HSE06+D3(BJ) run on VSnS2Te2 (P3m1) finished: total magnetic moment per atom = 0.26 μB/atom